amorphous Al$_{2}$O$_{3}$ bearing F, in a rearranged configuration, one impact of a neutral 25 eV Ar atom, along the normal, straight-in line passing 1.32 Å from F (z = +0.7 Å) and 1.45 Å from Al (z = −0.5 Å), z from the top, slab at 0 K, when the projectile feels its largest force | RPBE on r2SCAN geometries (remark: not checked against measurements; one trajectory, not a mean; a learned potential made the glass) | system potential energy measured from that of the unperturbed target and the free projectile: 8.49 eV
reconstructed β-Si$_{3}$N$_{4}$(0001) without any termination, one impact of a neutral 5 eV H atom, perpendicular impact, aimed 1.78 Å laterally from a N atom 0.8 Å beneath the top and 0.46 Å from a Si atom 1.9 Å beneath the top, 0 K slab, at the instant of greatest force on the projectile | PBEsol on r2SCAN geometries (remark: not checked against measurements; one trajectory, not a mean) | system potential energy measured from that of the unperturbed target and the free projectile: 4.00 eV
amorphous SiO$_{2}$ bearing F, in a rearranged configuration, one impact of a neutral 15 eV Ar atom, incident along the normal, aimed at a point 0.1 Å from the highest atom, which is F, on a line that passes 0.10 Å from F 0.8 Å above the top and 1.02 Å from Si 0.4 Å below the top, slab at 0 K, at the moment of the greatest force on the projectile | PBEsol on r2SCAN geometries (remark: not checked against measurements; one trajectory, not a mean; a learned potential made the glass) | system potential energy measured from that of the unperturbed target and the free projectile: 6.09 eV
bare Al(100), one impact of a neutral 25 eV Ar atom, incident along the normal, on a line that passes 1.06 Å from Al at the top and 1.96 Å from Al at the top, slab at 0 K, at the moment of the greatest force on the projectile | r²SCAN (remark: not checked against measurements; one trajectory, not a mean) | system potential energy measured from that of the unperturbed target and the free projectile: 8.89 eV
hydroxylated monoclinic HfO2(-111), with 2.3 terminal OH, 2.3 bridging OH and 2.3 H2O per nm², one impact of a neutral 25 eV Ar atom, along the normal, straight-in line passing 1.16 Å from H (z = +0.2 Å) and 1.18 Å from O (z = −0.3 Å), z from the top, slab at 0 K, when the projectile feels its largest force | RPBE on r2SCAN geometries (remark: not checked against measurements; one trajectory, not a mean) | system potential energy measured from that of the unperturbed target and the free projectile: 17.46 eV
clean (110)-oriented molybdenum surface, one impact of a neutral 25 eV Ne atom, at normal incidence, lateral offsets 0.87 Å from Mo at the top and 0.84 Å from Mo 2.1 Å down from the top, surface at 0 K, at F$_{max}$ on the projectile | RPBE on r2SCAN geometries (remark: not checked against measurements; one trajectory, not a mean) | system potential energy measured from that of the unperturbed target and the free projectile: 16.45 eV
Si(100)-(2×1), with one Cl on each dimer atom, one impact of a neutral 25 eV Cl atom, incident along the normal, on a line that passes 1.91 Å from Si 1.2 Å below the top and 0.14 Å from Si 2.5 Å below the top, slab at 0 K, at the moment of the greatest force on the projectile | r²SCAN (remark: not checked against measurements; one trajectory, not a mean) | system potential energy measured from that of the unperturbed target and the free projectile: 11.10 eV
single-layer WSe$_{2}$ nanosheet, one impact of a neutral 25 eV Ar atom, normal incidence, impact line 0.51 Å from a top Se atom and 1.48 Å from a W atom 1.7 Å below the top, slab at 0 K, at peak force on the projectile | r²SCAN (remark: not checked against measurements; one trajectory, not a mean) | system potential energy measured from that of the unperturbed target and the free projectile: 15.85 eV
monolayer of WS2, one impact of a neutral 15 eV Ar atom, incident along the normal, aimed at a point 0.1 Å from the highest atom, which is S, on a line that passes 0.10 Å from S at the top and 1.73 Å from W 1.6 Å below the top, slab at 0 K, at the moment of the greatest force on the projectile | RPBE on r2SCAN geometries (remark: not checked against measurements; one trajectory, not a mean) | system potential energy measured from that of the unperturbed target and the free projectile: 8.08 eV
bare Cu(111), one impact of a neutral 25 eV O atom, incident along the normal, on a line that passes 0.71 Å from Cu at the top and 1.90 Å from Cu at the top, slab at 0 K, at the moment of the greatest force on the projectile | RPBE on r2SCAN geometries (remark: not checked against measurements; one trajectory, not a mean) | system potential energy measured from that of the unperturbed target and the free projectile: 11.03 eV
initially bare TiN(100), after adding 8.4 O per nm², one impact of a neutral 25 eV Ar atom, incident along the normal, on a line that passes 1.91 Å from O 0.2 Å above the top and 0.89 Å from N 2.0 Å below the top, slab at 0 K, at the moment of the greatest force on the projectile | r²SCAN (remark: not checked against measurements; one trajectory, not a mean) | system potential energy measured from that of the unperturbed target and the free projectile: 14.59 eV
self-standing graphene sheet, one impact of a neutral 25 eV Ar atom, incident along the normal, aimed at a point 0.1 Å from the highest C atom, on a line that passes 0.10 Å from C at the top and 1.36 Å from C at the top, slab at 0 K, at the moment of the greatest force on the projectile | r²SCAN (remark: not checked against measurements; one trajectory, not a mean) | system potential energy measured from that of the unperturbed target and the free projectile: 12.49 eV
amorphous InGaZnO$_{4}$ with no surface termination, one impact of a neutral 35 eV Ar atom, incident along the normal, aimed at a point 0.1 Å from the middle of the widest gap between the top atoms, trajectory axis 1.13 Å from O sitting 1.8 Å below the top and 1.83 Å from Zn sitting 2.4 Å below the top, slab temperature 0 K, at maximum force on the projectile | r2SCAN+rVV10 on r2SCAN geometries (remark: not checked against measurements; one trajectory, not a mean; a learned potential made the glass) | system potential energy measured from that of the unperturbed target and the free projectile: 18.71 eV
single-layer MoS$_{2}$ nanosheet, one impact of a neutral 25 eV Kr atom, normal incidence, impact line 1.44 Å from one top S atom and 1.89 Å from another top S atom, slab at 0 K, at peak force on the projectile | HSE06 on r2SCAN geometries (remark: not checked against measurements; one trajectory, not a mean) | system potential energy measured from that of the unperturbed target and the free projectile: 9.67 eV
GaN(0001) surface with Cl at three-quarter coverage with respect to the top Ga layer, one impact of a neutral 5 eV H atom, along the normal, straight-in line passing 1.42 Å from Cl (z = +1.8 Å) and 0.16 Å from Ga (z = −0.1 Å), z from the top, slab at 0 K, when the projectile feels its largest force | r²SCAN (remark: not checked against measurements; one trajectory, not a mean) | system potential energy measured from that of the unperturbed target and the free projectile: 3.86 eV
O-covered W(110) (14.2 O nm⁻², added to the bare surface), one impact of a neutral 15 eV Ar atom, perpendicular impact 0.1 Å from the topmost atom (O), trajectory 0.11 Å from O at +1.2 Å relative to the top and 1.60 Å from W at the top, substrate T = 0 K, at the time of greatest force on the projectile | PBEsol on r2SCAN geometries (remark: not checked against measurements; one trajectory, not a mean) | system potential energy measured from that of the unperturbed target and the free projectile: 7.11 eV